formula	space group	expt.	functional	result
Mg5ZnSe6	Cmmm	-	r2SCAN	orientationally averaged effective hole mass (harmonic average) 0.508 mₑ
cubic strontium fluoride	-	a = 5.8 Å (300 K), density = 4.24 g/cm³ (theoretical full density)	PBEsol	cell length a 5.767 Å; density ρ 4.349 g/cm3; average nearest-neighbor distance 2.497 Å; shortest center-to-vertex distance in the F coordination polyhedron 2.497 Å; longest F–neighbour distance in the first coordination sphere 2.497 Å